First-principles data

formula & case & theory & surface energy [J m-2] \\
\hline
zinc-blende InBi(110) surface & 7.1 Å thick film & PET-OMat-S (machine-learned potential) & 0.3 \\